First-principles data

Formula, Functional, "Adsorption energy difference between the foot of the step and the terrace (step minus terrace, negative if the step is favored) [eV]"
a single Pd adatom at a close-packed step of Au(100), DFT-PBEsol, -0.239